DFT results

Q: What does r²SCAN give for IrLi$_4$O$_5$ (No. 15)?
A: The calculated band gap is 0.68 eV.

Q: What does r²SCAN give for Al$_2$Ga$_3$As$_5$ (No. 8)?
A: The density is 4.64 g/cm³, the energy above competing phases is 3 meV/atom and the cohesive energy is 3.53 eV/atom.

Task: estimate the r2SCANh result for GaTaO4 (Pnc2).
Answer: volume 10.6 Å³/atom

Task: estimate the r²SCAN result for Cu$_2$Li$_5$Na$_2$Cl$_{11}$ (No. 2).
Answer: net moment 0.00 μB/atom